{"formula": "MgO", "sg": "Fm-3m", "case": "B on Mg's site next to F on O's site, charge +1, spin 1/2, about Cs symmetry, nucleus: O with 6 Mg at 2.04 to 2.13 Å, 4.19 Å from the atom with the most spin, mean of 2 alike", "xc": "HSE06", "principal component of A(¹⁷O) with the smallest absolute value [MHz]": -4.52, "¹⁷O A-tensor eigenvalue of intermediate magnitude [MHz]": -4.54, "¹⁷O A-tensor eigenvalue of largest magnitude [MHz]": -5.64, "core-polarization contribution to the ¹⁷O isotropic hyperfine coupling constant [MHz]": 0.13}
{"formula": "HfZrO4", "sg": "Pc", "case": "Al on Zr's site next to W on Hf's site, polar orthorhombic phase, Hf and Zr in alternate (001) planes, charge -3, spin 1, about C1 symmetry, nucleus: O with 1 Hf at 2.10 Å, 1 W at 2.11 Å and 2 Zr at 2.14 to 2.20 Å, 2.11 Å from the atom with the most spin", "xc": "HSE06", "principal component of A(¹⁷O) with the smallest absolute value [MHz]": -0.49, "¹⁷O A-tensor eigenvalue of intermediate magnitude [MHz]": -3.95, "¹⁷O A-tensor eigenvalue of largest magnitude [MHz]": 6.01, "core-polarization contribution to the ¹⁷O isotropic hyperfine coupling constant [MHz]": 1.39}